{"formula": "SnSi2Ge3", "sg": "Cm, #8", "case": "ordered, space group Cm", "xc": "PBE", "volume [Å³ per atom]": 24.5}
{"formula": "LiBiHf2O6", "sg": "R3", "xc": "r2SCAN", "calculated band gap [eV]": 3.48}
{"formula": "HfWO5", "sg": "Pc, #7", "case": "strained +3% in shear between [010] and [100]", "xc": "PET-MAD-S 1.6 (machine-learned potential)", "energy relative to the unstrained cell [meV/atom]": 1.903, "shear stress [GPa]": 1.447}
{"formula": "TiTaO4", "sg": "Cmmm", "case": "at 2.5 GPa", "xc": "LDA+U", "net magnetic moment [μB per atom]": 0.10}
{"formula": "InGaAl4N6", "sg": "P3m1, #156", "case": "+1.5% (0001) biaxial strain", "xc": "PET-OMat-S (machine-learned potential)", "energy relative to the unstrained cell [meV/atom]": 6.103, "mean in-plane stress, positive in tension [GPa]": 5.411}
{"formula": "Ni3Pd", "sg": "Fm-3m, #225", "case": "2.5 GPa", "xc": "SevenNet-0 (machine-learned potential)", "volume [Å³ per atom]": 11.9}
{"formula": "CuAu-type InGaAs2", "xc": "r2SCAN", "bulk modulus [GPa]": 64}
{"formula": "HfTi2MoN4", "sg": "P3m1, #156", "case": "6 GPa", "xc": "vdW-DF-cx", "volume [Å³ per atom]": 9.9}
{"formula": "V2Nb4C3", "sg": "P-3m1, #164", "xc": "PW91", "remark": "doubtful", "density of states within about 0.2 eV of the Fermi level [states/eV per atom]": 0.546}
{"formula": "Zn2AsI", "sg": "R3m", "xc": "WC", "volume [Å³ per atom]": 26.7}
{"formula": "Na4Mg2CS2", "sg": "P4/mmm", "xc": "r2SCAN", "lowest optical phonon at the zone centre (negative if imaginary) [cm⁻¹]": 90.51}
{"formula": "Na2Fe2C2O7", "sg": "P-31c, #163", "xc": "PBE+U", "net magnetic moment [μB per atom]": 0.61}
{"formula": "SnGeO4", "sg": "Pmn2_1, #31", "case": "under uniaxial strain of +4.5% in the [100] direction", "xc": "MACE-MPA-0+D3(BJ) (machine-learned potential)", "energy relative to the unstrained cell [meV/atom]": 17.82, "uniaxial stress, positive in tension [GPa]": 11.39}
{"formula": "Ca2In2O5", "sg": "Ima2, #46", "xc": "PBEsol", "lattice constant a [Å]": 14.97, "lattice constant b [Å]": 5.872, "lattice constant c [Å]": 5.747, "density [g/cm³]": 5.124, "mean distance to the nearest neighbour [Å]": 2.121, "shortest distance from In to another atom [Å]": 2.033}
{"formula": "ScAlN2", "sg": "P3m1, #156", "xc": "r2SCAN", "volume [Å³ per atom]": 12.4}
{"formula": "Cs2PbSnBr6", "sg": "Fm-3m, #225", "xc": "revTPSS", "mean electron effective mass [electron masses]": 0.18}